Simulation summary

B3LYP gives tetragonal ordered Rb0.5K0.5P3 (space group P4/nbm) (remark: doubtful: it includes the strain energy of another functional's geometry) a ΔE vs. I422 order of -1.333 meV/atom.
BEEF-vdW gives tetragonal TlInAl2Po4 (space group P4/mcc) (remark: doubtful: it includes the strain energy of another functional's geometry) a ΔE vs. I422 order of -0.333 meV/atom.